Computed values

When the silver sulfide Ag2S (Cmcm, no. 63) is calculated with HSEsol, the ε_inf is 7.28, the frequency of the lowest-lying optic mode at the zone centre is 32 cm-1 and the highest zone-centre vibrational frequency including the LO shift is 330 cm-1.

When NiGeO2 (P1) is calculated with r2SCAN+U, with HSE06's ε∞, the static dielectric constant is 18.

When AuPS4 (P-1) is calculated with HSE06, the calculated minimum vertical gap between the valence and conduction bands is 2.24 eV.

We ran Boltzmann equation in the hybrid HSE06, with Te's mass set to 28.1 on Sc2SiTe (R-3m, no. 166) (temperature: 300, mass of: Te, mass: 28.1) (remark: without scattering by electrons; metallic, and in good metals electrons carry most of the heat; the lattice part leaves out scattering by electrons, so may be too high) and found that its lattice thermal conductivity along the b axis at 300 K from the Boltzmann transport equation in HSE06 with the atomic mass of one element changed is 18.67 W/m-K and its κph parallel to c at 300 K from the Peierls–Boltzmann equation at the HSE06 level, with one element assigned a different mass is 16.77 W/m-K.